- a-Al₂O₃/a-SiO₂ stack, O atom (bonded to 1 Si at 1.69 Å and 2 Al at 1.85 to 1.94 Å; 4.7 Å from the defect's centre; 0.8 Å into the amorphous Al2O3 from the interface) at an O vacancy (charge +1; spin moment 1 μB; 2.6 Å into the amorphous Al2O3 from the interface) in a stack: PBEsol ΔSCF on HSE06 geometries (remark: atoms' shifts narrowly missed their lab check; one small model of the interface; the mean of any spin-split line) O 1s BE shift (reference: mean peak position inside the amorphous Al₂O₃, defect absent) 1.70 eV
- Ru in Fm3̄m, under uniaxial strain perpendicular to (100), in-plane lattice parameters fixed: RPBE (remark: not checked against measurements; in r2SCAN an instability sets in before the peak) uniaxial-strain ideal strength σ_ideal at the first Cauchy stress maximum 49.7 GPa, nominal tensile strain at the stress maximum 24 %
- wurtzite Zn0.67Mg0.33O with Ge on 4.17% of the cation sites and compensating vacancies on 4.17% of the cation sites, stress-free, one quasi-random Zn28Mg16Ge2O48 cell, lowest unconstrained path found for polarization reversal in 48 formula units: DFT (r2SCAN) (remark: not checked against measurements) barrier height for polarization switching 25.5 meV per formula unit
- second intermediate in the aqueous cleavage of the Si-O bond of Si(OSiH₃)F₂-OSiH₃ (a cluster model of SiO₂) by F⁻, 4 further explicit waters, etchant at 1 mol/L, associative path; at this point: adduct: ωB97M-V/SMD//B3LYP-D4 Wiberg bond index (WBI) for the Si-O bond to the departing group 0.53, IAO partial charge of the central Si 1.93 e, q_IAO(leaving O) -1.01 e
- CoSi in P2₁3, hydrogen diffusing interstitially, at the highest-energy saddle point for 3D diffusion, H coordinated by 1 Co and 2 Si: DFT (r2SCAN) vibrational quantum of H for the lower of two modes orthogonal to the reaction coordinate (rigid host) 165 meV, higher H vibrational frequency ħω normal to the jump path in a rigid host lattice 261 meV
- RuCp2 adsorbed on AlN(10-10), with one OH on each top Al and one H on each top N, molecular adsorption, coverage 1.08 nm⁻²: r²SCAN+rVV10 (remark: not checked against measurements; the surface is metastable, as it has a lower form) E_ads (negative for stable adsorption) -0.60 eV
- perovskite-type BaZrO₃ co-doped on the Zr sublattice with 1 Mg and 2 Nb per 8 formula units, energetically most favorable arrangement found, stress-free cell (P4/m): DD-PBE0 on r²SCAN+rVV10 geometries (remark: not checked against measurements; its symmetry isn't settled) calculated E_g 4.42 eV
- an extra Na atom in amorphous GeS2, charge +1, mean over cells: DFT (r2SCAN) (remark: a learned potential made the glass) Na Bader charge, transition-state configuration of migration 0.89 e, total spin moment at the transition state (TS) of the hop 0.0 Bohr magnetons, minimum Na–neighbour separation at the saddle point of the migration path 2.68 Å, E_strain of the glass (transition state of migration) 0.06 eV
- (Zn, Ti) co-doped layered hexagonal AlN with 8.33% Zn and 8.33% Ti on the cation sites, layers held flat, wz (0001) in-plane lattice, ε_∥ = -3%, 1 SQS, Al₄₀Zn₄Ti₄N₄₈: r²SCAN+rVV10 (remark: not checked against measurements) ΔE relative to the wurtzite film 598.1 meV per formula unit
- electrode half-reaction [VOF₂(H₂O)₃] + H⁺ + e⁻ = [VF₂(OH)(H₂O)₃] in water: PBE0-D3(BJ)/SMD//B3LYP-D4 with no outer waters (remark: the same calculation in ωB97M-V/SMD missed its lab check; the method's mean absolute error on like measurements is 0.38 V) standard reduction potential E° versus the standard hydrogen electrode 0.43 V
- a-InGaZnO (In:Ga:Zn = 2:3:1), O atom (bonded to 2 In, 1 Ga and 1 Zn at 1.84 to 2.48 Å), no defects, quench #7: HSE06 on r²SCAN geometries (remark: such values missed their lab check; a learned potential made the glass) ¹⁷O C_Q -2.06 MHz
- hydroxylated anatase TiO2(001), with 4.7 terminal OH per nm², C atom (in C4H9O; bonded to O and 3 C) of the adsorbed product of the step OH* + tBuOH → OtBu* + H2O, coverage 0.78 per nm²: PBEsol ΔSCF on r²SCAN+rVV10 geometries (remark: the real surface's full reconstruction is left out; the product may have lower forms) BE(C 1s) relative to E_vac of the surface prior to adsorption (single-line experimental calibration) 291.86 eV
- alpha-cristobalite SiO₂ (101) surface, single silanol coverage 4.9 /nm², reaction O-ZnMe* + O3 → O-Zn(OOOMe)* (oxidant's insertion; following O-H* + ZnMe2 → O-ZnMe* + CH4; the grafted Zn is bonded to one O of the surface), periodic surface cell, 1.63 nm²: ωB97M-V//r²SCAN+rVV10 (remark: not checked against measurements; its electronic state is in doubt; the surface has already gained unpaired spins) E_ads of the unreacted molecule (negative = bound) -0.69 eV
- HfSiO4 in I41/amd, Mn on Hf's site, charge 0, spin 3/2, about C2v symmetry, nucleus: O with 1 Si at 1.64 Å, 1 Mn at 1.91 Å and 1 Hf at 2.19 Å, 1.91 Å from the atom with the most spin, mean of 2 alike: hybrid DFT (HSE06) oxygen-17 hyperfine interaction tensor eigenvalue closest to zero -1.81 MHz, oxygen-17 hyperfine interaction tensor eigenvalue with the middle absolute value -5.39 MHz, largest-magnitude principal value of the ¹⁷O hyperfine tensor 13.9 MHz, core correction A_1c to the ¹⁷O Fermi-contact hyperfine coupling -3.98 MHz
- PtAl₂ in Fm3̄m, nitrogen interstitial (Nᵢ), one host Pt atom pushed out of its lattice position: DFT (PBEsol) (remark: not checked against measurements; a lower pair with a displaced host atom isn't counted) relative formation energy of N (most stable site = 0) under extreme Pt-rich conditions, at which a native defect forms at no energy cost 0.00 eV, relative formation energy of N (most stable site = 0) under extreme Al-rich conditions, at which a native defect forms at no energy cost 0.89 eV, relative formation energy of N (most stable site = 0) at chemical potentials midway between the two limits 0.30 eV
- hydrogen-terminated silicon (100) in the 2×1 reconstruction (one H at each end of every dimer), one impact of a neutral 50 eV Ar atom, incidence angle 55° to the normal, impact parameters 1.74 Å (H, 1.4 Å above the top) and 0.54 Å (H, 1.4 Å above the top), 0 K, depth zero at the highest host atom, positive inward, negative outward: r²SCAN molecular dynamics (remark: one trajectory, not a mean) substrate kinetic energy E_k at 26.1 fs 0.35 eV, substrate kinetic energy E_k at 30.4 fs 2.22 eV, substrate kinetic energy E_k at 38.3 fs 6.15 eV, substrate kinetic energy E_k at 55.4 fs 11.47 eV, substrate kinetic energy E_k at 87.4 fs 6.98 eV, substrate kinetic energy E_k at 134.7 fs 8.81 eV
- a-InGaZnO (In:Ga:Zn = 1:4:1), In atom (bonded to 5 O; 3.35 Å from the defect) at an O vacancy (charge 0; the missing O was bonded to 2 Ga and 1 Zn; nearest metals Ga at 1.6 Å, Zn at 1.7 Å, Ga at 2.2 Å, Ga at 2.6 Å and In at 3.3 Å): DFT (r2SCAN) (remark: not checked against measurements; a learned potential made the glass; with the core hole its sign may differ) In 1s binding energy shift without final-state effects, relative to the In average in the defect-free film 0.27 eV, initial-state In 1s core-level shift (CLS) from the same atom's binding energy in the pristine structure 0.09 eV
- N$_2$H$_4$* → NH$_2$NH* + H* on Mo(321) already carrying 2.7 × 10¹⁴ CH$_2$CHCH$_2$/cm², simulation cell of 1.11 nm² in the surface plane: RPBE//rev-vdW-DF2 (remark: not checked against measurements; the layer rearranges into a higher form than its reference, and a lower one may exist) reaction energy with each species adsorbed separately -0.83 eV
- fluorinated monoclinic HfO2(-111), with 18.3 F per nm², ligand transfer F* + CH3COOH → CH3COO* + HF, which hands CH3COO to a top Hf atom (originally bonded to 5 F and 3 O), 1.31 nm² cell: ωB97M-V//r²SCAN+rVV10 (remark: r2SCAN+rVV10 missed its lab check on barriers; a lower path may exist; other bonds change too; the saddle may be that of another motion; the starting site has a lower form; the surface is metastable, as it has a lower form) reaction barrier with respect to the adsorbed reactant 1.68 eV, energy of the TS referenced to the separated reactants 0.19 eV, reverse barrier from the adsorbed products 0.83 eV
- tetragonal (P42/nmc) ZrO2 with Zn on 6.25% of the cation sites and W on 6.25% of the cation sites, stress-free, one quasi-random Zr28Zn2W2O64 cell: DFT (PBEsol) (remark: the same calculation in r2SCAN+rVV10 missed its lab check) energy relative to the polar orthorhombic Pca2_1 phase 7.9 meV per formula unit
- SiC in P6₃mc, O_i at a pure-edge threading dislocation with b = 1/3⟨11-20⟩, 4H polytype, b = 1/3⟨11-20⟩, line direction [0001], slip plane (11̄00), lowest-energy core found, defect spacing 10.1 Å along the line: DFT (r2SCAN) (remark: this method missed its lab check in Si; the clean core has a lower form, which was corrected for; may not be converged with the cell's size; a better reconstructed core would probably bind less) defect–dislocation binding energy at E_F = E_V + 0.69 eV, positive for attraction 7.26 eV, defect–dislocation binding energy at E_F = E_V + 1.38 eV, positive for attraction 6.59 eV
- a (001) superlattice of perovskite BaTiO3 and BaSnO3, 1 and 1 cation planes in turn, stress-free, space group Amm2: r²SCAN+rVV10 (remark: not checked against measurements) average Ba–ligand bond length 2.875 Å, shortest Ba–X bond (X = any bonded atom) 2.813 Å, effective coordination number (ECN) of barium 11.9, maximum Ba displacement from the ideal position 0.08 Å, average Ti–ligand bond length 1.931 Å, shortest Ti–X bond (X = any bonded atom) 1.854 Å
- Si2N2O in Cmc21, Al on Si's site next to P on Si's site, charge +1, spin 1/2, about C1 symmetry, nucleus: P with 1 O at 1.52 Å and 3 N at 1.64 to 1.65 Å, part of the defect, 4.05 Å from the atom with the most spin: DD-PBE0 on HSE06 geometries (remark: the isotropic part lacks core polarization) ³¹P isotropic hyperfine interaction a_iso -0.94 MHz, axial hyperfine parameter b of phosphorus-31 (with A∥ = a + 2b) 0.41 MHz
- a-HfO₂/a-In₃GaZn₂O₈ stack, In atom (bonded to 6 O at 2.14 to 2.37 Å; 2.9 Å from the defect's centre; 2.0 Å into the amorphous In3GaZn2O8 from the interface) at an O vacancy with added H (charge +3; 1.1 Å into the amorphous In3GaZn2O8 from the interface) in a stack: r²SCAN ΔSCF on HSE06 geometries (remark: atoms' shifts narrowly missed their lab check; one small model of the interface; includes a wider rearrangement of the stack; atoms move off their sites; the passivant doesn't stay bonded at the defect) In 3d BE shift (reference: mean peak position inside the amorphous In₃GaZn₂O₈, defect absent) 0.85 eV